[r2SCAN + a Boltzmann size-effect model] CaAg2 in Imma, (001) top surface, current in that plane and perpendicular to [100], single crystal with fully diffuse surfaces (remark: not checked against measurements; its bulk resistivity comes from a calculation that missed its lab check): square-wire resistivity at 295 K (5 nm wide) = 39.5 μΩ cm, square-wire resistivity at 295 K (10 nm wide) = 25.1 μΩ cm, square-wire resistivity at 295 K (20 nm wide) = 17.6 μΩ cm
[r2SCAN + a Boltzmann size-effect model] orthorhombic B4Ta3 in Immm, (001) single crystal, in-plane transport perpendicular to [100], fully diffuse surface scattering (p = 0) (remark: not checked against measurements; its bulk resistivity comes from a calculation that missed its lab check): square-wire resistivity at 295 K (5 nm wide) = 35.7 μΩ cm, square-wire resistivity at 295 K (10 nm wide) = 22.6 μΩ cm, square-wire resistivity at 295 K (20 nm wide) = 16.0 μΩ cm
[r2SCAN + a Boltzmann size-effect model] orthorhombic Ir3Li in Imm2, (011) single crystal, in-plane transport perpendicular to [100], fully diffuse surface scattering (p = 0) (remark: not checked against measurements; its bulk resistivity comes from a calculation that missed its lab check): square-wire resistivity at 295 K (5 nm wide) = 43.7 μΩ cm, square-wire resistivity at 295 K (10 nm wide) = 32.3 μΩ cm, square-wire resistivity at 295 K (20 nm wide) = 26.7 μΩ cm
[PBEsol + a Boltzmann size-effect model] orthorhombic Ca2CdPt2 in Immm, orientation-averaged, single crystal, diffuse surface scattering (p = 0) (remark: not checked against measurements; its bulk resistivity comes from a calculation that missed its lab check): square-wire resistivity at 295 K (5 nm wide) = 42.0 μΩ cm, square-wire resistivity at 295 K (10 nm wide) = 26.3 μΩ cm, square-wire resistivity at 295 K (20 nm wide) = 18.3 μΩ cm, square-wire resistivity at 295 K (50 nm wide) = 13.6 μΩ cm
[r2SCAN + a Boltzmann size-effect model] Pd3Be in Cmcm, (001) top surface, current in that plane and perpendicular to [100], single crystal with fully diffuse surfaces (remark: not checked against measurements; its bulk resistivity comes from a calculation that missed its lab check): square-wire resistivity at 295 K (5 nm wide) = 33.9 μΩ cm, square-wire resistivity at 295 K (10 nm wide) = 19.4 μΩ cm, square-wire resistivity at 295 K (20 nm wide) = 12.2 μΩ cm
[r2SCAN + a Boltzmann size-effect model] orthorhombic B4Nb3 in Immm, (101) single crystal, in-plane transport perpendicular to [010], fully diffuse surface scattering (p = 0) (remark: not checked against measurements; its bulk resistivity comes from a calculation that missed its lab check): square-wire resistivity at 295 K (5 nm wide) = 35.9 μΩ cm, square-wire resistivity at 295 K (10 nm wide) = 23.3 μΩ cm, square-wire resistivity at 295 K (20 nm wide) = 17.0 μΩ cm
[r2SCAN + a Boltzmann size-effect model] orthorhombic B6Nb5 in Cmmm, (100) top surface, in-plane current perpendicular to [001], single crystal, fully diffuse surfaces, setting with a < b (remark: not checked against measurements; its bulk resistivity comes from a calculation that missed its lab check): square-wire resistivity at 295 K (5 nm wide) = 33.1 μΩ cm, square-wire resistivity at 295 K (10 nm wide) = 22.6 μΩ cm, square-wire resistivity at 295 K (20 nm wide) = 17.3 μΩ cm
[r2SCAN + a Boltzmann size-effect model] orthorhombic Au2Ca in Imma, (010) single crystal, in-plane transport perpendicular to [100], fully diffuse surface scattering (p = 0) (remark: not checked against measurements; its bulk resistivity comes from a calculation that missed its lab check): square-wire resistivity at 295 K (5 nm wide) = 41.2 μΩ cm, square-wire resistivity at 295 K (10 nm wide) = 26.7 μΩ cm, square-wire resistivity at 295 K (20 nm wide) = 19.2 μΩ cm